First-principles data

| Crystal | Case | Theory | Remark | Result |
|---|---|---|---|---|
| the reaction Mo(CH2CHCH2)* → Mo(CH2CHCH)* + H* on Mo(110) | - | harmonic transition-state theory on optB88-vdW//rev-vdW-DF2 | the same calculation in rev-vdW-DF2 missed its lab check on barriers | log10 of the forward rate constant in s⁻¹ at 200 °C 5.1; log10 of the forward rate constant in s⁻¹ at 300 °C 6.6; log10 of the forward rate constant in s⁻¹ at 400 °C 7.6; log₁₀(k_−1/s⁻¹), reverse step, per site with θ = 1 for each reacting adsorbate, T = 300 °C 3.6 |
| reaction Rh(acac)(CO)* → Rh(acac)* + CO* on Si-terminated MnP-type RhSi(011) (axes b < a < c) | acac: acetylacetonate | harmonic transition-state theory on RPBE//rev-vdW-DF2 | - | log10 of the forward rate constant in s⁻¹ at 200 °C 3.3; log10 of the forward rate constant in s⁻¹ at 300 °C 4.9; log10 of the forward rate constant in s⁻¹ at 400 °C 6.0; log₁₀(k_−1/s⁻¹), reverse step, per site with θ = 1 for each reacting adsorbate, T = 300 °C 9.5 |
| elementary step CH3CH* + O* → CH2CH* + OH* on Ru(10-15) | - | harmonic transition-state theory on rev-vdW-DF2 | this method missed its lab check on barriers | log10(kf/s⁻¹) at 200 °C, per site at unit coverages -2.8; log10(kf/s⁻¹) at 300 °C, per site at unit coverages -0.2; log10(kf/s⁻¹) at 400 °C, per site at unit coverages 1.6; log₁₀(k_−1/s⁻¹), reverse step, per site with θ = 1 for each reacting adsorbate, T = 300 °C -0.4 |
| the reaction Ni(tmeda)* → Ni(CH3N(CH3)CH2CHN(CH3)CH3)* + H* on Ni(111) | tmeda: tetramethylethylenediamine | harmonic transition-state theory on rev-vdW-DF2 | this method missed its lab check on barriers; the barrier may be too low, as DFT didn't follow the whole path | log10 of the forward rate constant in s⁻¹ at 200 °C -0.6; log10 of the forward rate constant in s⁻¹ at 300 °C 1.9; log10 of the forward rate constant in s⁻¹ at 400 °C 3.7; log₁₀(k_−1/s⁻¹), reverse step, per site with θ = 1 for each reacting adsorbate, T = 300 °C 3.6 |
| reaction Rh(MeCp)(chd)* + O* → Rh(cyclo[C(CH2)CHCHCHCH])(chd)* + OH* on Rh(211) | chd: 1,3-cyclohexadiene | harmonic transition-state theory on rev-vdW-DF2 | this method missed its lab check on barriers | log10(kf/s⁻¹) at 200 °C, per site at unit coverages 4.4; log10(kf/s⁻¹) at 300 °C, per site at unit coverages 5.8; log10(kf/s⁻¹) at 400 °C, per site at unit coverages 6.8 |
| reaction cyclo[CH(SiCl2)CHCHCHCH]* → cyclo[CH(SiCl)CHCHCHCH]* + Cl* on Ni/Si-terminated NiSi(010) (axes b < a < c) | - | harmonic transition-state theory on RPBE//rev-vdW-DF2 | the saddle has no imaginary mode on a rigid slab | log10 of the forward rate constant in s⁻¹ at 200 °C 7.9; log10 of the forward rate constant in s⁻¹ at 300 °C 8.7; log10 of the forward rate constant in s⁻¹ at 400 °C 9.3; log₁₀(k_−1/s⁻¹), reverse step, per site with θ = 1 for each reacting adsorbate, T = 300 °C 5.7 |
| CH3NHC(ads) → CH3NC(ads) + H(ads) on the Cu(111) surface | - | harmonic transition-state theory on optB88-vdW//rev-vdW-DF2 | the same calculation in rev-vdW-DF2 missed its lab check on barriers | log10 of the forward rate constant in s⁻¹ at 200 °C -0.6; log10 of the forward rate constant in s⁻¹ at 300 °C 1.8; log10 of the forward rate constant in s⁻¹ at 400 °C 3.5; log₁₀(k_−1/s⁻¹), reverse step, per site with θ = 1 for each reacting adsorbate, T = 300 °C -0.7 |
| the reaction CH3CH* → CH3C* + H* on Mo/N-terminated β-Mo2N(001) | - | harmonic transition-state theory on RPBE//rev-vdW-DF2 | - | log10 of the forward rate constant in s⁻¹ at 200 °C 13.0; log10 of the forward rate constant in s⁻¹ at 300 °C 13.1; log10 of the forward rate constant in s⁻¹ at 400 °C 13.1; log₁₀(k_−1/s⁻¹), reverse step, per site with θ = 1 for each reacting adsorbate, T = 300 °C 7.5 |
| the reaction Si3H8* → SiH3SiH2SiH2* + H* on Si-terminated C54-TiSi2(111) | - | harmonic transition-state theory on r2SCAN+rVV10//rev-vdW-DF2 | the same calculation in rev-vdW-DF2 missed its lab check on barriers; it probably has a faster way to split | log10 of the forward rate constant in s⁻¹ at 200 °C 11.2; log10 of the forward rate constant in s⁻¹ at 300 °C 11.5; log10 of the forward rate constant in s⁻¹ at 400 °C 11.7; log₁₀(k_−1/s⁻¹), reverse step, per site with θ = 1 for each reacting adsorbate, T = 300 °C 7.9; base-10 logarithm of the reactive sticking coefficient at 300 °C -0.1 |
| the reaction CHNHC* → CHNC* + H* on Ir(111) | - | harmonic transition-state theory on r2SCAN+rVV10//rev-vdW-DF2 | the same calculation in rev-vdW-DF2 missed its lab check on barriers | log10 of the forward rate constant in s⁻¹ at 200 °C 0.4; log10 of the forward rate constant in s⁻¹ at 300 °C 2.6; log10 of the forward rate constant in s⁻¹ at 400 °C 4.2; log₁₀(k_−1/s⁻¹), reverse step, per site with θ = 1 for each reacting adsorbate, T = 300 °C 2.7 |
| NHN_ad → NH_ad + N_ad on TaN(10-11) (ε phase, N termination) | - | harmonic transition-state theory on r2SCAN+rVV10//rev-vdW-DF2 | the same calculation in rev-vdW-DF2 missed its lab check on barriers | log10 of the forward rate constant in s⁻¹ at 200 °C 4.2; log10 of the forward rate constant in s⁻¹ at 300 °C 5.9; log10 of the forward rate constant in s⁻¹ at 400 °C 7.0; log₁₀(k_−1/s⁻¹), reverse step, per site with θ = 1 for each reacting adsorbate, T = 300 °C -9.8 |
| elementary step SiHI2* + * → SiI2* + H* on NiSi2(111) with Si termination | - | harmonic transition-state theory on optB88-vdW//rev-vdW-DF2 | the same calculation in rev-vdW-DF2 missed its lab check on barriers; a reactant or product has no intact minimum | log10 of the forward rate constant in s⁻¹ at 200 °C 6.6; log10 of the forward rate constant in s⁻¹ at 300 °C 7.8; log10 of the forward rate constant in s⁻¹ at 400 °C 8.6 |
| CH3N(C)CH2CH2N(CH)CH3(a) → CH3N(C)CH2CH2NCH3(a) + CH(a), NiAl(110), Al/Ni termination | - | harmonic transition-state theory on rev-vdW-DF2 | this method missed its lab check on barriers | log10 of the forward rate constant in s⁻¹ at 200 °C 6.4; log10 of the forward rate constant in s⁻¹ at 300 °C 7.6; log10 of the forward rate constant in s⁻¹ at 400 °C 8.5; log₁₀(k_−1/s⁻¹), reverse step, per site with θ = 1 for each reacting adsorbate, T = 300 °C 5.8 |